When Hg on Ti's site in rutile TiO2 (P42/mnm) (net spin 1 μB at charge +1 and 0 μB at charge 0) is calculated with r²SCAN (remark: one charge is never the lowest (negative U); depends on the cell's size; from an extrapolated curve; such values missed their lab check), the Franck–Condon energy E$_{FC}$ in final charge state +1, from the ground-state geometry of initial charge state 0 is 0.72 eV and the Huang-Rhys parameter for charge state +1, from the relaxed geometry of charge state 0 is 17.

We ran r2SCAN+rVV10 on wurtzite-type ZnS with cadmium substituted on 8.33% of the cation sites (zero stress, one Zn$_{44}$Cd$_4$S$_{48}$ SQS supercell, coherent switching path through the planar layered-hexagonal structure) (remark: not checked against measurements) and found that its energy barrier for polarization reversal is 333.6 meV per formula unit, its ΔE between final and initial polarization states, E$_{final}$ − E$_{initial}$, with dopants kept on their original sites is 0.0 meV per formula unit and its half of the polarisation reversal 2P_s along the c-axis is 63.1 μC/cm2.

When the reaction cyclo[C(CH3)CH2CH2CH2CH2]* → cyclo[C(CH3)CH2CH2CH2CH]* + H* on Ir(100) is calculated with rev-vdW-DF2 (remark: not checked against measurements), the ΔE$_r$ (each adsorbed species calculated separately) is -0.74 eV.

We ran r2SCAN+rVV10 on the etch step F2(g) → F (on a further Si) + F (on the site's own Ge), with the surface's Si-Ge and Ge-Si parted, and Si-Ge formed (the first reaction of F2 near the Ge-Ge back bond of (*Ge)(*Si)(*SiH)GeH) on Si0.5Ge0.5(100)-(2×1), with one H on each dimer atom (at a site with one Ge that starts bonded to H at 1.54, Si at 2.40, Si at 2.46 and Ge at 2.44 Å, 1.22 nm² cell) (remark: not checked against measurements; one random arrangement of the alloy) and found that its reaction energy from separated reactants to product is -5.84 eV.

When a T-phase (P42/nmc) HfO$_2$ (101) film with 5 layers of metal ions and vacuum on both sides ((a, b, c) = (3.6, 3.6, 5.2) Å for indexing, 2:1 F-for-O exchange on both faces, 1 O replaced per face per 45 Å² cell) is calculated with r2SCAN on r2SCAN+rVV10 geometries (remark: not checked against measurements; the bare film is only metastable; it may have no barrier to the lower form; only metastable), the formation energy of the F-substituted slab from the clean slab and HF with loss of H$_2$O, per O replaced by 2 F (negative if favourable) is -2.633 eV.

When the etch step (*O)3Si(NH2) + HF(g) → (*O)2SiF(NH2) + *OH (HF breaking the Si-O back bond, with a neighbouring group of the surface as the proton's relay) on α-cristobalite SiO$_2$(101) at 4.9 NH$_2$/nm² (computational cell spanning 1.63 nm² in the surface plane) is calculated with transition-state theory on HSE06-D3(BJ)//r2SCAN+rVV10 with a CCSD(T) cluster correction (remark: r2SCAN+rVV10 missed its lab check on barriers; the surface is metastable, as it has a lower form), the log10 of the reaction rate per free site in s⁻¹ from the gas phase at 1 Torr and 250 °C is -6.5, the log10 of the reaction rate per free site in s⁻¹ from the gas phase at 1 Torr and 600 °C is -3.0, the log10 of the forward rate constant (s⁻¹) at 25 °C, starting from the adsorbed reactant is -13.5, the log10 of the forward rate constant (s⁻¹) at 250 °C, starting from the adsorbed reactant is -2.3 and the log10 of the forward rate constant (s⁻¹) at 600 °C, starting from the adsorbed reactant is 3.6.

We ran PBEsol on HSE06 geometries on iridium incorporated on the indium sublattice (Ir$_\text{In}$) in bixbyite indium oxide (charge +3, spin 3/2, on the In site with 6 O at a mean 2.18 Å, about S6 symmetry, nucleus: In with 6 O at 2.11 to 2.27 Å, 3.88 Å from the atom with the most spin, mean of 6 alike) (remark: the isotropic part lacks core polarization) and found that its Fermi contact hyperfine parameter a of ¹¹⁵In is -1.98 MHz and its axial hyperfine parameter b for indium-115 (with A∥ = a + 2b) is 0.66 MHz.

When a single W adatom on Ga-substituted Cu(111) (Ga in 1/4 of the top layer) is calculated with r2SCAN+rVV10 (remark: not checked against measurements; functionals disagree on its spin; the added element's arrangement is assumed), the E$_a$ for hopping along the fast-diffusion direction is 0.123 eV and the E$_a$ for exchange with a surface atom is 0.597 eV.

We ran r2SCAN ΔSCF on HSE06 geometries on an O atom (bonded to 2 Si at 1.60 to 1.61 Å with an angle of 142°; 3.5 Å from the defect's centre; 4.2 Å into the amorphous Si4O5N2 from the other interface) at an N dangling bond (backed by two Si) with O in place of the N (charge 0; 3.6 Å into the amorphous Si4O5N2 from the interface) in a stack of Si4O5N2 on Si(001) (remark: atoms' shifts narrowly missed their lab check; one small model of the interface) and found that its defect-induced shift in the O 1s binding energy of the same atom is -0.12 eV.

We ran r²SCAN on an O atom (bonded to 2 Ga and 1 Zn; 3.54 Å from the defect) at interstitial H (charge +1; as a hydroxyl; nearest metals Ga at 2.3 Å, Zn at 2.5 Å, Zn at 2.5 Å, Ga at 2.9 Å and Ga at 3.1 Å) in amorphous Ga-Zn oxide (Ga:Zn = 2:1) (remark: not checked against measurements; a learned potential made the glass; without the cell's charged background, about 0.2 eV higher per unit of positive charge; with the core hole its sign may differ) and found that its initial-state O 1s core-level binding energy shift relative to the O average in the defect-free film is 0.24 eV and its initial-state O 1s core-level binding energy shift relative to the same atom in the defect-free structure is 0.08 eV.

We ran optB86b-vdW on r2SCAN geometries on vacancy-mediated migration of indium in Al$_3$Ni$_2$ (No. 164) (from substitutional In on the Ni sublattice plus an Ni vacancy, the most stable pair having In on an Al site) (remark: the same calculation in r2SCAN missed its lab check; an upper bound) and found that its Q at fixed vacancy concentration is 1.54 eV.

When Mg-doped zinc-blende ZnS (41.7% of cations replaced) (σ = 0, single SQS configuration, Zn$_{28}$Mg$_{20}$S$_{48}$) is calculated with r2SCAN+rVV10, the V per cation is 41.25 Å^3.

We ran HSE06 on the zinc-lithium pair (Zn$_\text{Ga}$–Li$_\text{Ga}$) in α-gallium nitride (charge -1, spin 1, about Cs symmetry, nucleus: Ga with 4 N at 1.92 to 1.96 Å, 4.78 Å from the atom with the most spin, mean of 2 alike) and found that its e²qQ/h for ⁶⁹Ga is 9.74 MHz, its η$_Q$ is 0.51, its atomic spin population (Voronoi partitioning) is -0.005 electrons, its atomic s spin population ρ$_s$ (PAW sphere) is -0.006 electrons, its p-orbital spin population in the atom's PAW sphere is -0.011 electrons and its integrated d spin density inside the atomic PAW sphere is 0.009 electrons.

We ran HSE06 on r2SCAN geometries on a Ga atom (bonded to 4 O; 2.94 Å from the defect) at an O vacancy with one H 4.3 Å away (charge -1; as H on metal; the missing O was bonded to 1 In and 2 Ga; the metals nearest to the vacant site are Ga at 1.6 Å, Ga at 1.7 Å, In at 1.8 Å, Ga at 2.7 Å and Ga at 4.2 Å) in amorphous In-Ga mixed oxide with a molar In-to-Ga ratio of 1:1 (remark: such values missed their lab check; a learned potential made the glass; metals trap two of the electrons, and in HSE06 such forms are almost never as stable as charge +1) and found that its C_Q(⁷¹Ga) is 10.2 MHz.

We ran scalar-relativistic CCSD(T) on a neutral Tc atom interacting with a neutral Cd atom in vacuum (b = 0 trajectory on the lowest electronic state found, as a function of relative translational energy) (remark: not checked against measurements) and found that its minimum approach distance at an energy of 1000 eV is 0.699 Å and its minimum approach distance at an energy of 3000 eV is 0.4986 Å.

When a Zn atom (bonded to 4 O at 1.94 to 2.00 Å) in amorphous In-Zn mixed oxide with a molar In-to-Zn ratio of 2:1 (defect-free, melt-quenched sample 7) is calculated with r²SCAN (remark: such values missed their lab check; a learned potential made the glass; the sign means little, as η is near 1), the C_Q(⁶⁷Zn) is 16.0 MHz and the asymmetry parameter η of the electric field gradient tensor is 0.92.

We ran ωB97M-V/C-PCM//B3LYP-D4 on the Ge–Ge bond-breaking reaction of N(CH$_3$)$_4$⁺/OH⁻ with GeH(OH)$_2$-GeH$_3$, a cluster model for germanium, in water (associative mechanism, 3 additional explicit waters, preformed etchant complex at 1 mol/L) (remark: this method missed its lab check; ωB97M-V's barriers for Ge and SiGe are far above those from measured etch rates) and found that its ΔG‡ at 25 °C (maximum rise in G from the reactants or any prior minimum) is 47.6 kJ/mol and its log₁₀(k$_{TST}$/s⁻¹) per bond (25 °C, [preassociated etchant] = 1 M) is 4.4.

When the band of the C-H stretch of CH3 bonded to two Rh (the higher in wavenumber of 2 such; one mode per cell) at the reacting site before the step Me* + H* → CH4 (earlier: CH4 dissociates at a bond to H) on clean Rh(111) (cell covering 1.0 square nanometres) is calculated with rev-vdW-DF2 (remark: such values missed their lab check in r2SCAN+rVV10), the harmonic frequency is 2921 cm^-1.

We ran RPBE on B diffusion in bulk hcp Ru (remark: the same calculation in r2SCAN missed its lab check) and found that its interstitial B migration barrier is 1.67 eV.

When an O atom (bonded to 1 Ga and 2 Zn; 2.85 Å from the defect) at interstitial H (charge -1; as a hydroxyl; nearest metals Ga at 2.3 Å, Zn at 2.4 Å, Ga at 2.6 Å, Ga at 2.7 Å and Zn at 2.8 Å) in amorphous Ga-Zn oxide (Ga:Zn = 1:2) is calculated with HSE06 on r2SCAN geometries (remark: such values missed their lab check; a learned potential made the glass; it may ionize in a larger cell; metals trap two of the electrons, and in HSE06 such forms are almost never as stable as charge +1), the C_Q (e²qQ/h) of ¹⁷O is 4.71 MHz.

We ran LAK on r2SCAN geometries on an O atom (bonded to 2 Ga and 2 Zn; 2.92 Å from the defect) at interstitial H (charge -1; as H on metal; nearest metals Ga at 1.9 Å, In at 1.9 Å, Ga at 3.0 Å, Ga at 3.2 Å and Ga at 3.3 Å) in amorphous phase of In-Ga-Zn-O with 2:3:1 cation stoichiometry (remark: such values missed their lab check; a learned potential made the glass; usually not the lowest form at this charge) and found that its C_Q (e²qQ/h) of ¹⁷O is 3.02 MHz.

When the reaction Mg-O + H2 → Mg-H + H-O of one molecule with one Mg-O bond in a-MgSiO$_3$ (for one 2.02 Å Mg–O bond giving a low product, where the attacked Mg has 5 O nearest neighbours and the leaving O has 1 Si and 2 Mg at 91° and 137° to the bond) is calculated with r2SCAN+rVV10 (remark: not checked against measurements; a learned potential made the glass; other bonds change too; the search is unsure in glasses with a metal; counted from a lower form of the glass), the E(pre-reaction complex) − E(empty glass) − E(free molecule) is 0.00 eV.

We ran HSE06 on fluorine incorporated in place of oxygen in a low-density amorphous InGaZnO$_4$ network (mass density 4.75 g/cm³) (O site with initial bond lengths O–Zn 1.95, 2.00, 2.05 Å and O–In 2.06 Å, Fermi level at the CBM, chemical potentials from ½F$_2$ and ½O$_2$) (remark: a learned potential made the glass; not checked against measurements; one site in one model) and found that its formation energy of the defect in the +1 charge state is -1.19 eV.

We ran harmonic transition-state theory on r2SCAN+rVV10//rev-vdW-DF2 on the reaction AlH3(N(CH3)3)* → AlH2(N(CH3)3)* + H* on Al-terminated γ-TiAl(110) precovered with 3.7 N(CH3)2 per nm² (1.37 nm² of surface per periodic cell) (remark: the same calculation in rev-vdW-DF2 missed its lab check on clean surfaces' barriers; the layer rearranges into a higher form than its reference, and a lower one may exist; the slab's lower magnetic state isn't used; may be too fast, as any rise to the separated fragments isn't counted) and found that its base-10 logarithm of the reaction probability per incident gas molecule at 300 °C, if not blocked by the layer is 0.0.

When Mo((CH3)3CN)2(HN(CH3)2)(NH) adsorbed on Mo/N-terminated β-Mo2N(001) is calculated with rev-vdW-DF2, the r(C–C) within the adsorbate is 1.54 Å.

When tetragonal (P42/nmc) ZrO2 with La on 6.25% of the cation sites and Ta on 6.25% of the cation sites (clamped to the polar phase's (001) plane at -2% biaxial strain, in its own lowest orientation, one quasi-random Zr28La2Ta2O64 cell) is calculated with r²SCAN (remark: not checked against measurements), the calculated energy gap (counting any defect levels) is 4.29 eV.

When an interstitial Ag atom in normal-density a-SiO$_2$ generated by bond switching (ensemble mean over amorphous models, lowest-energy site in each) is calculated with HSE06 on r2SCAN geometries (remark: not checked against measurements; the glass is a bond-switching model), the (1+/0) CTL above the VBM is 4.90 eV and the (0/1-) CTL above the VBM is 5.85 eV.

We ran PBEsol on F randomly substituted for Ir in AlIr (No. 221) (12% of Ir sites, equivalent to 6.1 per 100 total lattice sites) (remark: many defects may have changed form on relaxing; not fully relaxed) and found that its rms displacement u$_{rms}$ of atoms from their lattice sites is 0.27 Å and its maximum principal strain across cells, referenced to the volume-matched perfect crystal, with an uncertainty of up to 2 percentage points is 0.7 %.

We ran ωB97M-V/SMD//B3LYP-D4 on the fourth transition state in the aqueous cleavage of the Si-N bond of Si(NH2)F2-N(SiH3)2 (a cluster model of silicon nitride) by HF with H3PO4 (3 further explicit waters, etchant at 1 mol/L, its parts already together, associative path; at this point: Si-N breaks) and found that its Si(central)–N(leaving) Wiberg index is 0.03, its intrinsic atomic orbital partial charge on the central silicon atom is 2.00 e and its charge of the departing N atom in the intrinsic atomic orbital basis is -1.18 e.

We ran RPBE//rev-vdW-DF2 on the reaction SiH3Cl* → SiH3* + Cl* on Si-terminated MnP-type RhSi(011) (axes b < a < c) precovered with 4.4 PF3 per nm² (1.58 nm² of surface per periodic cell) (remark: an adsorbed state may be short-lived; the reactant is unbound in this method, so this means little) and found that its activation energy from the adsorbed reactant is 2.21 eV.

We ran HSE06 on r2SCAN geometries on the O atom (of those within 4 Å) whose 1s level changes most at an O vacancy (charge +2) in amorphous In-Zn mixed oxide with a molar In-to-Zn ratio of 1:3 (remark: such values missed their lab check; a learned potential made the glass; some sites include a lasting rearrangement of the glass) and found that its average absolute quadrupolar coupling constant C_Q of O-17, 8 sites bonded to 4 Zn is 3.10 MHz.

When the band of the Hf-Cl stretch of Cl bonded to Hf and Ti (2 modes per cell) at the reacting site after the step HfCl4 → HfCl3* + Cl* on bare TiN(100) (1.2 nm² cell) is calculated with r2SCAN+rVV10 (remark: such values missed their lab check in r2SCAN+rVV10; the product may have lower forms; less sure, as it couples to atoms that were held), the minimum harmonic wavenumber among the band's modes is 338 cm^-1 and the ω$_{harm}$ (highest mode of the band) is 357 cm^-1.